Formula & Symmetry & Functional & Result \\
\hline
Na$_{4}$EuSi$_{2}$Po$_{6}$ & C2, #5 & r2SCAN+rVV10 & energy of formation -0.70 eV/atom \\
Mn3RhAs4 & P2/m & r²SCAN & log moment slope with log volume 0.74; hydrostatic bulk modulus 88.4 GPa \\
Rb2SeBr6 & Fm-3m & r2SCAN+rVV10 & distance to the next valence band 0.00 eV \\
Li$_{3}$Pm$_{2}$SmS$_{6}$ & C2/m, #12 & r2SCAN shifted to the HSE06 gap & refractive index at 589 nm (perpendicular to the ab plane) 2.40; refractive index at 589 nm (along a) 2.52; refractive index at 589 nm (along b) 2.52 \\
CsAlGeO4 & Imm2 & r²SCAN & field gradient Vzz (Al) -1.50 ×10²¹ V/m²; field gradient's asymmetry (Al) 0.02; quadrupole coupling size (Al) 5.31 MHz; highest NQR line (Al) 1.59 MHz; field gradient Vzz (Ge) 5.38 ×10²¹ V/m²; field gradient's asymmetry (Ge) 0.05 \\
C15 TaCo2 & Fd-3m & r²SCAN & plasma frequency 2.93 eV; rms Fermi velocity 2.49 ×10⁵ m/s; resistivity times mean free path 16.1 ×10⁻¹⁶ Ω m²; spin polarisation of current 34 % \\
CoNi$_{2}$Al$_{3}$ & P4/mmm, #123 & r²SCAN & energy of formation -0.63 eV/atom \\
SrMg$_{8}$Al$_{4}$ & I4/mmm, #139 & r²SCAN & field gradient Vzz (Sr) -1.59 ×10²¹ V/m²; field gradient's asymmetry (Sr) 0.00; quadrupole coupling size (Sr) 11.7 MHz; highest NQR line (Sr) 1.95 MHz; field gradient Vzz (Al) -0.57 ×10²¹ V/m²; field gradient's asymmetry (Al) 0.83 \\